DFT results

According to r²SCAN, Fe2Ir3 (space group R-3m) has a formation energy of -0.1 eV per atom.